Calculated properties

orthorhombic Nb2O4Sr (Pbcm); AMSET without the carriers' screening of phonons (r²SCAN's bands fitted to HSE06's, with spin-orbit coupling); p-type carrier mobility at 600 K computed with AMSET: 21 cm²/Vs; maximum p-type power factor at 600 K from AMSET: 4.3 μW/(cm K²); thermoelectric power from AMSET for 10¹⁹ holes/cm³ at 600 K: 312 μV K⁻¹; p-type zT_max at 600 K for an assumed κ_lat: 0.22; μ_h (AMSET, 600 K, second-best axis): 23 cm²/Vs; hole POP scattering rate at 600 K (undoped crystal): 117.3 per ps
orthorhombic Br6I8Pt7 (Cmce), temperature: 300; Boltzmann equation in r²SCAN+rVV10 (remark: without scattering by electrons); average κ_L (r2SCAN, 300 K): 0.46 W/(m K); smallest principal value of the lattice thermal conductivity tensor at room temperature from the Boltzmann transport equation with r²SCAN: 0.32 W/(m K); κ_L anisotropy (max/min) at room temperature from the r²SCAN phonon BTE: 1.88
rhombohedral Ba4Bi3O12Sn (R-3); r²SCAN+rVV10; width of the photon-energy range with indefinite permittivity: 0.00 eV; chroma C*: 14; L*: 36; colour coordinate a*: 9; b* color value (+ yellow, − blue): -10; lowest principal plasma energy: 2.27 eV
rhombohedral PTe2Ti2 (R-3m); HSE06+D3; net spin moment: 0.00 μB per atom
KAuH3 (I4/mmm); r²SCAN+rVV10; pressure derivative of the average refractive index (dn/dP): 191.00 10⁻³ per GPa; maximum stress-optic coefficient: 369.7 per TPa; maximum acousto-optic figure of merit M_2 for longitudinal waves: 5147.03 10⁻¹⁵ s³/kg; maximum Brillouin figure of merit n⁷p²/(ρv): 41413.9 10⁻⁹ m² s/kg
rhombohedral Sb3Te2 (R-3m); rev-vdW-DF2; net spin moment: 0.00 μB per atom
tetragonal Ba3Hf2NaNb2O12 (P-4m2); r2SCAN; r.m.s. velocity on the Fermi surface: 4.08 10⁵ m/s; plasma energy along the a direction: 2.51 eV; plasma frequency along the b axis: 2.51 eV; plasma energy along the c direction: 2.48 eV
orthorhombic Hf2Pt6Ta (Cmcm), (110) face; r2SCAN; work function φ: 4.46 eV
Pt2Se3S (P-3m1), temperature: 300; r²SCAN+rVV10; max. principal κ_L (300 K, BTE, r2SCAN): 64.93 W/(m K); mean κ_lat at room temperature with no phonon–isotope scattering (r2SCAN phonon BTE): 45.92 W/(m K); four-phonon contribution to the total scattering rate of heat-carrying phonons at room temperature (BTE, r2SCAN): 4.2 %; thermal-conductivity-weighted median phonon mean free path at room temperature from r2SCAN BTE calculations: 129.0 nm; phononic thermal conductivity κ_ph parallel to the crystallographic a axis at room temperature from the BTE at the r2SCAN level: 64.93 W/(m K); b-axis κ_l at room temperature obtained by solving the BTE with the r²SCAN functional: 64.93 W/(m K)
orthorhombic Al2Ge2Hf3 (Immm); PBEsol; bulk modulus B_0: 127 GPa
trigonal Ir3LuTe2 (P-3m1); r²SCAN+D4; crystal density: 13.66 g/cm^3; E_hull (compound itself excluded from the hull): 683 meV atom⁻¹; electronic DOS g(E_F): 0.60 per eV per atom
rhombohedral ordered K0.5Na0.5Cl (R-3m); r²SCAN+rVV10; V/N: 25.7 Å^3/atom
orthorhombic oxygen difluoride (Imm2), (013) face; r²SCAN+rVV10; E_surf: 0.11 J/m2
tetragonal Al10Ga4ZnZr (P4/mmm); phonons alone in r²SCAN, at 300 K; electron mean free path λ at room temperature (r2SCAN): 11.0 nm
M-type lutetium tantalate; HSE06; net spin moment: 0.00 μB per atom
CoNi4 (I4/m); r2SCAN; largest local moment: 2.02 Bohr magnetons; saturation magnetization: 1.06 T; magnitude of the spin polarisation P at the Fermi energy: 76 %; energy of the lowest non-ferromagnetic order relative to the ferromagnetic state: 82 meV per magnetic atom; vs experiment: Ni0.8Co0.2 (alloy, fcc, Fm-3m): saturation magnetisation 0.91 T